Computed values

- Td-NbIrTe4 (space group Pmn21), r2SCAN structure, axes a < b < c: r2SCAN (remark: without dispersion, so weakly bound layers or chains may lie too far apart; its Fermi surface is small, so slight doping could change this greatly) Sharvin conductance per unit area through the (001) plane 0.0287 ×10¹⁵ S/m², Sharvin conductance per unit area through the (100) plane 0.0701 ×10¹⁵ S/m², Sharvin conductance per unit area through the (010) plane 0.0191 ×10¹⁵ S/m², Sharvin conductance per unit area through the (110) plane 0.0673 ×10¹⁵ S/m², Sharvin conductance per unit area through the (101) plane 0.0689 ×10¹⁵ S/m², Sharvin conductance per unit area through the (011) plane 0.0251 ×10¹⁵ S/m²
- tetragonal YPd2O4 (space group I41/a), DFT-r2SCAN optimised crystal structure: r2SCAN + spin-orbit coupling Sharvin conductance per unit area through the (001) plane 0.0285 ×10¹⁵ S/m², Sharvin conductance per unit area through the (100) plane 0.294 ×10¹⁵ S/m², Sharvin conductance per unit area through the (110) plane 0.366 ×10¹⁵ S/m², Sharvin conductance per unit area through the (101) plane 0.256 ×10¹⁵ S/m², Sharvin conductance per unit area through the (111) plane 0.339 ×10¹⁵ S/m²
- MnP-type tungsten phosphide (space group Pnma), relaxed using the r2SCAN functional, b the shortest axis and c the longest: PBEsol Sharvin conductance per unit area through the (001) plane 0.331 ×10¹⁵ S/m², Sharvin conductance per unit area through the (100) plane 0.533 ×10¹⁵ S/m², Sharvin conductance per unit area through the (010) plane 0.464 ×10¹⁵ S/m², Sharvin conductance per unit area through the (110) plane 0.488 ×10¹⁵ S/m², Sharvin conductance per unit area through the (101) plane 0.461 ×10¹⁵ S/m², Sharvin conductance per unit area through the (011) plane 0.450 ×10¹⁵ S/m²
- orthorhombic SrPdIn2 (space group Cmcm), relaxed using the r2SCAN functional, a the shortest axis and b the longest: PBEsol Sharvin conductance per unit area through the (111) plane 0.421 ×10¹⁵ S/m²
- L21 Ni2ZrSn, DFT-r2SCAN optimised crystal structure: HSE06 Sharvin conductance per unit area through the (001) plane 0.457 ×10¹⁵ S/m², Sharvin conductance per unit area through the (110) plane 0.475 ×10¹⁵ S/m², Sharvin conductance per unit area through the (111) plane 0.492 ×10¹⁵ S/m²
- post-perovskite NaIrO3, relaxed using the r2SCAN functional, a the shortest axis and b the longest: LAK Sharvin conductance per unit area through the (001) plane 0.438 ×10¹⁵ S/m², Sharvin conductance per unit area through the (100) plane 0.664 ×10¹⁵ S/m², Sharvin conductance per unit area through the (010) plane 0.0440 ×10¹⁵ S/m², Sharvin conductance per unit area through the (110) plane 0.636 ×10¹⁵ S/m², Sharvin conductance per unit area through the (101) plane 0.678 ×10¹⁵ S/m², Sharvin conductance per unit area through the (011) plane 0.361 ×10¹⁵ S/m²
- gamma2′-AuCd, relaxed using the r2SCAN functional, b the shortest axis and c the longest: PBEsol Sharvin conductance per unit area through the (111) plane 0.793 ×10¹⁵ S/m²
- hexagonal tantalum disilicide, DFT-r2SCAN optimised crystal structure: PBEsol Sharvin conductance per unit area through the (0001) plane 0.350 ×10¹⁵ S/m², Sharvin conductance per unit area through the (10-10) plane 0.365 ×10¹⁵ S/m², Sharvin conductance per unit area through the (11-20) plane 0.378 ×10¹⁵ S/m², Sharvin conductance per unit area through the (10-11) plane 0.390 ×10¹⁵ S/m²
- MAX-phase Mo2GaC, DFT-r2SCAN optimised crystal structure: r2SCAN Sharvin conductance per unit area through the (0001) plane 0.546 ×10¹⁵ S/m², Sharvin conductance per unit area through the (10-10) plane 0.903 ×10¹⁵ S/m², Sharvin conductance per unit area through the (11-20) plane 0.905 ×10¹⁵ S/m², Sharvin conductance per unit area through the (10-11) plane 0.895 ×10¹⁵ S/m²
- NiAs-type IrSn: r2SCAN + spin-orbit coupling (remark: not checked against measurements) Sharvin conductance per unit area through the (0001) plane 0.578 ×10¹⁵ S/m², Sharvin conductance per unit area through the (10-10) plane 0.718 ×10¹⁵ S/m², Sharvin conductance per unit area through the (11-20) plane 0.704 ×10¹⁵ S/m², Sharvin conductance per unit area through the (10-11) plane 0.671 ×10¹⁵ S/m², orientation-averaged ballistic conductance per unit area 0.656 ×10¹⁵ S/m²
- inverse perovskite Ba3PbO, DFT-r2SCAN optimised crystal structure: LAK (remark: without dispersion, so weakly bound layers or chains may lie too far apart; its Fermi surface is small, so slight doping could change this greatly; it has a gap, or nearly one, in some functional, so may be no metal) Sharvin conductance per unit area through the (001) plane 0.0147 ×10¹⁵ S/m², Sharvin conductance per unit area through the (110) plane 0.0138 ×10¹⁵ S/m², Sharvin conductance per unit area through the (111) plane 0.0142 ×10¹⁵ S/m²
- pyrite-type rhodium ditelluride, DFT-r2SCAN optimised crystal structure: PBEsol Sharvin conductance per unit area through the (001) plane 0.511 ×10¹⁵ S/m², Sharvin conductance per unit area through the (110) plane 0.517 ×10¹⁵ S/m², Sharvin conductance per unit area through the (111) plane 0.506 ×10¹⁵ S/m²
- orthorhombic LaMg2Ni (space group Cmcm), relaxed using the r2SCAN functional, a the shortest axis and b the longest: HSE06 Sharvin conductance per unit area through the (001) plane 0.361 ×10¹⁵ S/m², Sharvin conductance per unit area through the (100) plane 0.480 ×10¹⁵ S/m², Sharvin conductance per unit area through the (010) plane 0.242 ×10¹⁵ S/m², Sharvin conductance per unit area through the (110) plane 0.455 ×10¹⁵ S/m², Sharvin conductance per unit area through the (101) plane 0.460 ×10¹⁵ S/m², Sharvin conductance per unit area through the (011) plane 0.325 ×10¹⁵ S/m²
- orthorhombic CaPdSn (space group Pnma), relaxed using the r2SCAN functional, b the shortest axis and c the longest: PBEsol Sharvin conductance per unit area through the (001) plane 0.401 ×10¹⁵ S/m², Sharvin conductance per unit area through the (100) plane 0.297 ×10¹⁵ S/m², Sharvin conductance per unit area through the (010) plane 0.406 ×10¹⁵ S/m², Sharvin conductance per unit area through the (110) plane 0.378 ×10¹⁵ S/m², Sharvin conductance per unit area through the (101) plane 0.377 ×10¹⁵ S/m², Sharvin conductance per unit area through the (011) plane 0.424 ×10¹⁵ S/m²
- rhombohedral In3Te4 (space group R-3m), DFT-r2SCAN optimised crystal structure: PBEsol (remark: without dispersion, so weakly bound layers or chains may lie too far apart) Sharvin conductance per unit area through the (0001) plane 0.0892 ×10¹⁵ S/m², Sharvin conductance per unit area through the (10-10) plane 0.225 ×10¹⁵ S/m², Sharvin conductance per unit area through the (11-20) plane 0.222 ×10¹⁵ S/m², Sharvin conductance per unit area through the (10-11) plane 0.224 ×10¹⁵ S/m²
- TaPt3 (space group Pmmn), r2SCAN structure, axes a < c < b: LAK Sharvin conductance per unit area through the (001) plane 0.280 ×10¹⁵ S/m², Sharvin conductance per unit area through the (100) plane 0.535 ×10¹⁵ S/m², Sharvin conductance per unit area through the (010) plane 0.542 ×10¹⁵ S/m², Sharvin conductance per unit area through the (110) plane 0.514 ×10¹⁵ S/m², Sharvin conductance per unit area through the (101) plane 0.465 ×10¹⁵ S/m², Sharvin conductance per unit area through the (011) plane 0.429 ×10¹⁵ S/m²
- orthorhombic Ni2GeP (space group Pbcm), structure relaxed with r2SCAN, axes chosen so that a > b > c: LAK Sharvin conductance per unit area through the (111) plane 0.716 ×10¹⁵ S/m²
- cubic Mo (molybdenum) (space group Im-3m), DFT-r2SCAN optimised crystal structure: r2SCAN + spin-orbit coupling Sharvin conductance per unit area through the (001) plane 1.21 ×10¹⁵ S/m², Sharvin conductance per unit area through the (110) plane 1.14 ×10¹⁵ S/m², Sharvin conductance per unit area through the (111) plane 1.19 ×10¹⁵ S/m²
- MgZn2-type ZrRe2, DFT-r2SCAN optimised crystal structure: r2SCAN Sharvin conductance per unit area through the (0001) plane 0.657 ×10¹⁵ S/m², Sharvin conductance per unit area through the (10-10) plane 0.613 ×10¹⁵ S/m², Sharvin conductance per unit area through the (11-20) plane 0.620 ×10¹⁵ S/m², Sharvin conductance per unit area through the (10-11) plane 0.646 ×10¹⁵ S/m²
- C14 Laves phase Li2Ca (space group P63/mmc), r2SCAN structure: r2SCAN Sharvin conductance per unit area through the (0001) plane 0.455 ×10¹⁵ S/m², Sharvin conductance per unit area through the (10-10) plane 0.581 ×10¹⁵ S/m², Sharvin conductance per unit area through the (11-20) plane 0.594 ×10¹⁵ S/m², Sharvin conductance per unit area through the (10-11) plane 0.569 ×10¹⁵ S/m²
- Ni3Sn (space group P63/mmc): HSE06 (remark: not checked against measurements; this method has a lower state, which isn't used) Sharvin conductance per unit area through the (0001) plane 0.855 ×10¹⁵ S/m², Sharvin conductance per unit area through the (10-10) plane 0.474 ×10¹⁵ S/m², Sharvin conductance per unit area through the (11-20) plane 0.495 ×10¹⁵ S/m², Sharvin conductance per unit area through the (10-11) plane 0.692 ×10¹⁵ S/m², orientation-averaged ballistic conductance per unit area 0.614 ×10¹⁵ S/m²
- orthorhombic Zr3NiO (space group Cmcm), relaxed using the r2SCAN functional, a the shortest axis and b the longest: HSE06 Sharvin conductance per unit area through the (001) plane 0.375 ×10¹⁵ S/m², Sharvin conductance per unit area through the (100) plane 0.463 ×10¹⁵ S/m², Sharvin conductance per unit area through the (010) plane 0.328 ×10¹⁵ S/m², Sharvin conductance per unit area through the (110) plane 0.450 ×10¹⁵ S/m², Sharvin conductance per unit area through the (101) plane 0.477 ×10¹⁵ S/m², Sharvin conductance per unit area through the (011) plane 0.393 ×10¹⁵ S/m²
- half-Heusler LiInSn, DFT-r2SCAN optimised crystal structure: PBEsol Sharvin conductance per unit area through the (001) plane 0.0951 ×10¹⁵ S/m², Sharvin conductance per unit area through the (110) plane 0.0909 ×10¹⁵ S/m², Sharvin conductance per unit area through the (111) plane 0.0881 ×10¹⁵ S/m²
- cubic Li2AgAl (space group F-43m): PBEsol (remark: not checked against measurements) Sharvin conductance per unit area through the (001) plane 0.861 ×10¹⁵ S/m², Sharvin conductance per unit area through the (110) plane 0.838 ×10¹⁵ S/m², Sharvin conductance per unit area through the (111) plane 0.866 ×10¹⁵ S/m², orientation-averaged ballistic conductance per unit area 0.855 ×10¹⁵ S/m²